DFT results

1. amorphous SiO2 with 4.1 Si-CH3 per nm², recoil ejection of Si(CH3) from the surface, kick along the outward normal to the group Si(CH3) as a whole, which has 3 Si-O bonds to the surface and whose Si lies 2.25 Å below the highest atom, 1.45 nm² cell at 0 K: DFT-r2SCAN (remark: a learned potential made the glass) mean length of its Si-O bonds to the surface before the kick 1.65 Å, initial Si-C bond length within the group 1.85 Å, mean d_C-H within the group before the kick 1.09 Å, total Bader charge of the group before recoil 2.43 e, atoms-in-molecules (AIM) charge on the kicked Si before the impulse 3.09 e, avg. Bader charge (bonded O neighbors, pre-kick) -1.62 e